Simulation summary

Q: What does PBEsol+D3 give for S substituting for O (1-fold site) in Ag3AsO4 in R3c (1 in 16) (remark: doubtful: it includes the strain energy of another functional's geometry)?
A: The substitution energy E_sub is 0.80 eV.

Task: estimate the r2SCAN+SOC result for a sheet of Ta4WSe10.
Answer: mean density of states in a window of roughly ±0.4 eV centred on E_F 0.410 states/eV per atom

Task: estimate the r2SCAN+SOC result for MgAg2GeTe4 in No. 121 (remark: doubtful: it includes the strain energy of another functional's geometry).
Answer: heat of formation -0.31 eV atom⁻¹

Q: What does HSE06 give for AgCrTiS4 in P2/m?
A: The calculated largest spacing between adjacent energy levels near the Fermi level is 0.897 eV, the calculated occupied-unoccupied gap is 0.897 eV and the maximum spin magnetic moment on a single atom is 2.921 Bohr magnetons.

Q: What does PBEsol+DMFT give for a Mg2Cr2O7(110) slab in No. 12 (4.9 Å thick film)?
A: The largest persistent d-electron local moment in the paramagnet is 0.731 Bohr magnetons and the largest instantaneous d-shell magnetic moment is 1.789 Bohr magnetons.

Task: estimate the PET-OMat-S (machine-learned potential) result for Fe5Si3 in No. 65.
Answer: heat of formation -0.42 eV atom⁻¹
In experiments on Fe5Si3 (P63/mcm), the formation enthalpy is -245 kJ/mol, or -0.317 eV/atom (298 K).

Task: estimate the r2SCAN+rVV10 result for sulfur on the oxygen site (SO) (site 4 of 6) in P2WO8 in No. 2 (sublattice concentration 1/32).
Answer: length of lattice vector a 5.138 angstrom, lattice constant b 6.986 angstrom, c 8.415 angstrom, mean distance between the dopant and its 2 nearest neighbours 2.031 angstrom and volume change per atom 7.082 %

Q: What does BEEF-vdW give for V9Te7Se in No. 1 (remark: doubtful: it includes the strain energy of another functional's geometry)?
A: The V9Se8–V9Te8 mixing energy (P1 endmembers as reference) is 3.900 meV per atom.

Q: What does LDA give for a RbCuO2(100) slab in No. 63 (12.1 Å thick film) (remark: doubtful: it includes the strain energy of another functional's geometry)?
A: The specific surface energy is 0.32 J m-2.

Q: What does PBEsol give for Cs2Cd2SPo2 in No. 12?
A: The length of lattice vector a is 14.77 angstrom, the lattice constant b is 4.711 angstrom and the c is 9.048 angstrom.

Q: What does SevenNet-l3i5 (machine-learned potential) give for a neutral zinc antisite on the tellurium site (ZnTe) in ordered ZnSe0.75Te0.25 in No. 38 (32 atoms per supercell, pure elements as reference)?
A: The E_f is 2.40 eV.

Q: What does PET-OMat-S (machine-learned potential) give for cadmium on the zinc site (CdZn) (next to 4 Se) in ordered ZnS0.25Se0.75 in No. 115 (sublattice concentration 1/16)?
A: The substitution energy E_sub is 0.34 eV.